DFT results

Within DFT-HSE06, the (010) monoclinic RbBr2Cl surface (Cm) (10.2 Å thick) is found to have an electron affinity of 3.98 eV.

Within DFT-HSE06, the (100) monoclinic Y3Sc2InN6 surface (C2/m) (15.0 Å thick) is found to have an electron affinity of 2.31 eV.

A two-dimensional structure of monoclinic In2GaTeSe2 (Cm) (2-layer) was studied in DFT (LDA) (remark: doubtful), where its electron affinity equals 4.39 eV.

A (010) thin film of MgCd4Se5 (~9 Å thick ({110} of the parent cubic lattice), outermost Se replaced by Te) was studied in DFT-PBEsol, where its electron affinity equals 3.92 eV.

the (11-20) trigonal In4P2AsSb surface (P3m1) (10.7 Å thick) was studied in DFT-r2SCAN, where its electron affinity equals 3.97 eV.

Within rev-vdW-DF2, a two-dimensional structure of monoclinic BiBr3 (P21/c) (2-layer) is found to have an electron affinity of 4.46 eV.

A two-dimensional structure of rhombohedral CdI2 (R-3m) (3-layer) was studied in DFT (LDA), where its electron affinity equals 4.03 eV.

Within mBEEF, the (010) monoclinic CsPdBr3 surface (C2/m) (21.4 Å thick) is found to have an electron affinity of 4.80 eV.

the (110) orthorhombic BaZnO2 surface (Pna21) (9.6 Å thick) was studied in optB88-vdW, where its electron affinity equals 1.60 eV.

The (010) surface of Cd4ZnS5 (Imm2) (10.2 Å film) was studied in DFT-HSE06, where its electron affinity equals 3.86 eV.

Within DFT-r2SCAN, the (100) tetragonal Cd3SnSe4 surface (I-42m) (15.6 Å thick) is found to have an electron affinity of 5.02 eV.

Within DFT (LDA), a two-dimensional structure of triclinic TaTe4I (P-1) (1-layer) is found to have an electron affinity of 4.51 eV.

The (11-20) surface of MgHg3Te4 (R3m) (11.5 Å film) was studied in DFT-PBEsol, where its electron affinity equals 4.33 eV.

the (001) monoclinic ScSe2 surface (C2/m) (20.9 Å thick) was studied in HISS, where its electron affinity equals 4.14 eV.

A (110) film of SrTcO3 (about 10 Å thick (on the ordered crystal's own axes)) was studied in DFT-HSE06, where its electron affinity equals 2.76 eV.

the (10-11) rhombohedral Sc2Te3 surface (R-3c) (8.9 Å thick) was studied in SCAN+rVV10, where its electron affinity equals 4.34 eV.

A two-dimensional structure of trigonal AsSeCl (P3m1) (2-layer) was studied in HSE06+D3(BJ) (remark: doubtful), where its electron affinity equals 3.86 eV.

The (100) surface of LaYBC2 (I4mm) (7.5 Å film) was studied in DFT-r2SCAN, where its electron affinity equals 3.64 eV.

Within DFT-r2SCAN, the (11-20) surface of SrHOCl (P63mc) (6.2 Å film) is found to have an electron affinity of 1.19 eV.

Within optB88-vdW, V(S)^{×} in a sheet of HfSn2S2Se4 (27-atom supercell) (remark: doubtful) is found to have an electron affinity of 5.41 eV.

Within HSE12s+SOC, the (010) monoclinic GaAl2P2Sb surface (Cm) (6.0 Å thick) is found to have an electron affinity of 4.91 eV.

Within HSE06+D3, a sheet of Sb2SeTe2 (P2/m) (1 layer) is found to have an electron affinity of 4.44 eV.

Within r2SCAN+D3(BJ)-ATM, the (100) tetragonal CdZn2STe2 surface (I-4m2) (8.4 Å thick) is found to have an electron affinity of 3.75 eV.

The (100) surface of Hg2Zn3S4Se (I-4m2) (5.9 Å film) was studied in DFT-PBEsol, where its electron affinity equals 4.25 eV.

Within HISS, the (010) surface of BeZn3SeTe3 (Cm) (10.3 Å film) is found to have an electron affinity of 3.04 eV.

the (11-20) trigonal KGeO6I surface (P312) (7.6 Å thick) was studied in DFT-PBEsol, where its electron affinity equals 5.81 eV.

Within DFT-r2SCAN, the (010) orthorhombic Ga2Al3PAs4 surface (Imm2) (8.0 Å thick) is found to have an electron affinity of 4.08 eV.

Within DFT (LDA), a two-dimensional structure of rhombohedral ZnS2C2O6F6 (R-3) (2-layer) is found to have an electron affinity of 2.18 eV.

Within HLE16, the (010) monoclinic Si surface (P21/m) (H-terminated 9.6 Å slab) is found to have an electron affinity of 4.05 eV.

Within DFT (LDA), a two-dimensional structure of TiCl2 is found to have an electron affinity of 3.51 eV.

Mg(Ga) in a sheet of InGaSSe (1/9 substitution) was studied in DFT-HSE06 (remark: doubtful), where its electron affinity equals 5.03 eV.

The (010) surface of GeSiO4 (Cmmm) (9.2 Å film) was studied in DFT (LDA), where its electron affinity equals 5.60 eV.